DFT results

- carbon dioxide phase III, at 6 GPa: rev-vdW-DF2 electron effective mass 1.21 m₀
- Ba2InGaO5 in Cm: mBJ electron effective mass 0.45 m₀
- Cl$_{2}$HNa in Pnnm, #58, +3% uniaxial strain along [010]: TASK (remark: doubtful) electron effective mass 1.94 m₀
- PbPtO3 in Cmcm, fixed BaPtO3 cell: GLLB-SC electron effective mass 0.84 m₀
- LiHfIrGe in F-43m: TASK electron effective mass 0.59 m₀
- MgBeZn$_{3}$Se$_{5}$ (magnesium beryllium zinc selenide) in Imm2, #44: r2SCAN electron effective mass 0.17 m₀
- Cu$_{4}$SSe$_{3}$Te$_{4}$Y$_{4}$ in Pm, #6: PBEsol electron effective mass 0.63 m₀
- Hf$_{2}$PtSe$_{6}$ (hafnium platinum selenide) in R$\bar{3}$, #148: rMS-RPBEl electron effective mass 0.89 m₀
- Ba2CaSe2F2 in P-4m2: r2SCAN electron effective mass 0.87 m₀
- Sr$_{2}$MgH$_{6}$ (strontium magnesium hydride) in P$\bar{3}$m1, #164, +1% uniaxial strain along [11-20]: PBEsol (remark: doubtful) electron effective mass 0.40 m₀
- 1T-HfSe2 in P-3m1, +4.5% uniaxial strain along [1-100]: HLE17 electron effective mass 0.56 m₀
- orthorhombic BeSiN2 in Pna21, -1.5% biaxial strain in the (010) plane, other dimensions held: HSE06 electron effective mass 0.44 m₀
- C$_{8}$H$_{4}$Cr$_{2}$Se$_{8}$P$_{2}$ in Cmce, #64: r2SCAN (remark: doubtful: the result may have an error that comes from the set-up or the analysis) electron effective mass 2.27 m₀
- C$_{7}$H$_{3}$F$_{2}$As in P2$_{1}$/m, #11, at 2 GPa: r2SCAN+D3(BJ) (remark: doubtful: the cell isn't fully relaxed) electron effective mass 2.06 m₀
- FITeZr in R3m, #160: rVV10 (remark: doubtful) electron effective mass 1.55 m₀
- Mg4Zn4S7Se in P3m1: GLLB-SC electron effective mass 0.24 m₀
- Ca6W2N6O in R-3: PBEsol electron effective mass 1.56 m₀
- α-rhombohedral elemental boron, -1.6% uniaxial strain along [11-20]: PBEsol (remark: doubtful) electron effective mass 0.68 m₀; vs observed: unstrained B (β-rhombohedral, R-3m): electron mass 4.5 m_e
- CHBr$_{3}$ in P6$_{3}$, #173, at 8 GPa: TASK electron effective mass 0.81 m₀
- scheelite-type barium molybdate(VI) in I4$_{1}$/a, #88, -1.5% uniaxial strain along [100]: r2SCAN (remark: doubtful) electron effective mass 2.53 m₀
- SrAl2ZrO6 in P4/mmm: AM05 electron effective mass 0.60 m₀
- In3Al2P4As in R3m: AM05 electron effective mass 0.10 m₀
- Zr$_{2}$PtNiGe$_{2}$ (zirconium platinum nickel germanide) in R3m, #160: HSE06 electron effective mass 0.95 m₀
- MnSnF6 in P-1: PBEsol electron effective mass 0.63 m₀
- BrF$_{3}$PdTl$_{2}$ in Amm2, #38: r2SCAN electron effective mass 0.94 m₀
- NiPtO4 in P-3m1, -1% uniaxial strain along [0001]: HSE06 electron effective mass 1.11 m₀
- C$_{12}$H$_{4}$F$_{4}$Cl$_{2}$Se$_{2}$ in P$\bar{1}$, #2, -0.5% uniaxial strain along [010]: rVV10 (remark: doubtful) electron effective mass 5.93 m₀
- LiCa$_{2}$AlSe$_{4}$ (lithium calcium aluminum selenide) in I$\bar{4}$, #82: r2SCAN electron effective mass 0.38 m₀
- BrI$_{11}$Pb$_{4}$Zn$_{2}$ in Pm, #6: r2SCAN+rVV10 electron effective mass 0.34 m₀
- Mg$_{2}$CdZnTe$_{4}$ (magnesium cadmium zinc telluride) in Cm, #8: rVV10 electron effective mass 0.10 m₀
- In$_{2}$S$_{3}$ (diindium trisulfide) in Cc, #9, -1.5% uniaxial strain along [010]: PBEsol+D3 electron effective mass 0.22 m₀
- Ca$_{3}$Bi$_{2}$ (tricalcium dibismuthide) in R$\bar{3}$c, #167, on the lattice of Sr3Bi2: PBEsol electron effective mass 0.09 m₀